Computed values

amorphous Hf51Sr34La15 oxide / r2SCAN+rVV10 (remark: a learned potential made the glass) / mean Born effective charge (BEC) on hafnium atoms 4.59 e / mean Born effective charge (BEC) on lanthanum atoms 4.04 e / mean Born effective charge (BEC) on oxygen atoms -2.41 e / mean Born effective charge (BEC) on strontium atoms 2.53 e
As50S50 glass (at.%) / r2SCAN+rVV10 (remark: a learned potential made the glass; this method failed its lab check; its conductivities tend to be low) / Allen-Feldman thermal conductivity at 100 K 0.147 W/(m·K) / Allen-Feldman thermal conductivity at 150 K 0.161 W/(m·K) / Allen-Feldman thermal conductivity at 200 K 0.169 W/(m·K) / Allen-Feldman thermal conductivity at 250 K 0.173 W/(m·K) / Allen-Feldman thermal conductivity at 400 K 0.178 W/(m·K) / Allen-Feldman thermal conductivity at 500 K 0.180 W/(m·K)